Calculated properties

r2SCANh predicts that Ti<sub>6</sub>SrO<sub>13</sub> (P-1, no. 2) has a formation energy per atom of -3.38 eV per atom.

r²SCAN gives TlPdY (P-62m, no. 189) a formation energy per atom of -0.73 eV per atom.

r2SCAN+rVV10 predicts that BaCuScTe3 (Cmcm) has a formation energy per atom of -1.37 eV per atom.

r2SCANh predicts that RbPrO2 (R-3m) has a formation energy per atom of -2.76 eV per atom.

r²SCAN predicts that TaRhGa (Pnma) has a formation energy per atom of -0.41 eV per atom.

r²SCAN predicts that Al<sub>3</sub>Se<sub>2</sub>S<sub>2</sub> (C2/m, no. 12) has a formation energy per atom of -0.90 eV per atom.

r²SCAN predicts that SnTiO<sub>4</sub> (I4<sub>1</sub>md, no. 109) (spin-paired calculation) has a formation energy per atom of -2.55 eV per atom.

PBEsol gives Ga<sub>2</sub>Au<sub>3</sub>Ca<sub>2</sub> (Cmcm, no. 63) a formation energy per atom of -0.66 eV per atom.

r2SCAN+U+rVV10 gives BaCuCO<sub>3</sub>F<sub>2</sub> (Pbcm, no. 57) a formation energy per atom of -2.40 eV per atom.

r²SCAN gives ReCs<sub>2</sub>F<sub>7</sub> (C2/c, no. 15) a formation energy per atom of -2.77 eV per atom.

r2SCAN+U predicts that FeCuNa<sub>2</sub>O<sub>4</sub> (P2/m, no. 10) has a formation energy per atom of -1.44 eV per atom.

r²SCAN predicts that Sc<sub>4</sub>Te<sub>3</sub> (Cmmm, no. 65) has a formation energy per atom of -0.95 eV per atom.

r²SCAN gives Mn7ZnN2 (P4/mmm) a formation energy per atom of -0.36 eV per atom.

r2SCAN+rVV10 predicts that ordered Mg<sub>0.5</sub>Cd<sub>0.25</sub>Zn<sub>0.25</sub>S (Pmn2<sub>1</sub>, no. 31) has a formation energy per atom of -1.26 eV per atom.

r2SCAN+rVV10 gives Hf4CO (P21/c) a formation energy per atom of -1.33 eV per atom.

HSE06 predicts that beta-Zn<sub>2</sub>P<sub>2</sub>O<sub>7</sub> (C2/m, no. 12) has a formation energy per atom of -2.10 eV per atom. Experiment gives Zn2P2O7 (C2/c) a formation enthalpy of -600 kcal/mol (single crystal, 298.15 K).